Computed values

[rev-vdW-DF2] CH₃C(C)C(CH)CH₃/Ru(0001) (remark: this method missed its lab check): ΔE_form (ref. CH₄(g) and H₂(g)) = 3.81 eV
[r2SCAN+rVV10//rev-vdW-DF2] CH3CH2CH2CH2 adsorbed on Mo(110) (remark: the same calculation in rev-vdW-DF2 missed its lab check): ΔE_form (ref. CH₄(g) and H₂(g)) = 1.54 eV